DFT results

## GeSe(001) with a SrWO4(001) overlayer
r2SCAN+rVV10 results
separation work: 0.27 J/m²
shortest distance across the interface: 2.90 Å
interface dipole: 0.12 eV

## K(110) on top of Ta-terminated TaN(10−11) (tungsten carbide type)
r2SCAN+rVV10 results
ideal work of separation (W_sep): 1.11 J/m²
W_adh (upper limit 2 × metal surface energy): 0.26 J/m²
Young–Dupré contact angle: 0 degrees
interface distance d_int: 2.94 Å

## Ni(111) on top of molybdenum disilicide-structured MoSi2(110)
r2SCAN+rVV10 results
remark: this method failed its lab check
ideal work of separation (W_sep): 4.33 J/m²
W_adh (upper limit 2 × metal surface energy): 4.33 J/m²
Young–Dupré contact angle: 41 degrees

## CaPtO3(011) with an α-W(100) overlayer
r2SCAN+rVV10 results
remark: this method failed a lab check: work of separation
separation work: 5.65 J/m²

## Au(100) with a NiS(11-20) overlayer
r2SCAN+rVV10 results
separation work: 1.48 J/m²
shortest distance across the interface: 2.37 Å
CPD: 0.15 eV

## MoO3(100) with an InSb(110) overlayer
r2SCAN+rVV10 results
separation work: 0.26 J/m²
shortest distance across the interface: 2.06 Å
interface dipole: -2.09 eV

## RhF3(10-14) with a Mo3Ga(110) overlayer
r2SCAN+rVV10 results
remark: this method failed a lab check: work of separation
separation work: 3.90 J/m²

## SrWO4(001) with an AlAs(110) overlayer
r2SCAN+rVV10 results
separation work: 0.85 J/m²
shortest distance across the interface: 1.86 Å
interface dipole: 0.97 eV

## CoCr2O4(110) with an InAs(110) overlayer
r2SCAN+rVV10 results
separation work: 1.26 J/m²
shortest distance across the interface: 2.14 Å
interface dipole: -0.12 eV

## Fm-3m GeTe(100) on F-43m GaAs(110)
r2SCAN+rVV10 results
separation work: 0.67 J/m²
shortest distance across the interface: 2.52 Å
interface dipole: -0.86 eV

## ZnTe(100) with a RuP2(101) overlayer
r2SCAN+rVV10 results
separation work: 1.24 J/m²
shortest distance across the interface: 2.29 Å
interface dipole: 0.31 eV

## AgCu2PS4(010) with a LaCd(100) overlayer
r2SCAN+rVV10 results
remark: this method failed a lab check: work of separation
separation work: 3.95 J/m²

## CdTe(110) with an Y2BiO2(001) overlayer
r2SCAN+rVV10 results
remark: this method failed a lab check: work of separation
separation work: 1.85 J/m²

## P-3m1 NiTe2(0001) on P4/nmm Ta2Se(001)
r2SCAN+rVV10 results
separation work: 0.51 J/m²
shortest distance across the interface: 3.53 Å
CPD: 0.94 eV

## MgO(100) with an InGaP2(100) [zincblende (110)] overlayer
r2SCAN+rVV10 results
separation work: 0.44 J/m²
shortest distance across the interface: 2.32 Å
interface dipole: 1.15 eV

## FeRh(110) with a ZrGe(010) overlayer
r2SCAN+rVV10 results
separation work: 3.26 J/m²
shortest distance across the interface: 2.51 Å
CPD: -1.31 eV

## Pm-3m KMgH3(100) on I41/amd TiO2(112)
r2SCAN+rVV10 results
separation work: 0.99 J/m²
shortest distance across the interface: 1.81 Å
interface dipole: -1.83 eV

## Pnma CoB(001) on Cmcm Nb2B3(010)
r2SCAN+rVV10 results
separation work: 4.70 J/m²
shortest distance across the interface: 2.14 Å
CPD: 0.73 eV

## orthorhombic SrZrO3(010) with a LaCuO2(01-12) overlayer
r2SCAN+rVV10 results
separation work: 1.17 J/m²
shortest distance across the interface: 2.14 Å
interface dipole: -0.10 eV

## Ir(111) with an YB4(100) overlayer
r2SCAN+rVV10 results
separation work: 3.50 J/m²
shortest distance across the interface: 2.20 Å
CPD: -1.87 eV

## Cu(110) with a CoGe(100) overlayer
r2SCAN+rVV10 results
separation work: 3.72 J/m²
shortest distance across the interface: 2.51 Å
CPD: 0.16 eV

## Bi(0001) on VN(110) (rock salt structure)
r2SCAN+rVV10 results
ideal work of separation (W_sep): 1.27 J/m²
W_adh (upper limit 2 × metal surface energy): 0.62 J/m²
Young–Dupré contact angle: 0 degrees
interface distance d_int: 2.34 Å

## Bi(0001) with a HfIr3(110) overlayer
r2SCAN+rVV10 results
separation work: 2.66 J/m²
shortest distance across the interface: 2.66 Å
CPD: 0.56 eV

## β-MoTe2(001) with a V2C(111) overlayer
r2SCAN+rVV10 results
separation work: 1.88 J/m²
shortest distance across the interface: 2.60 Å
CPD: -0.92 eV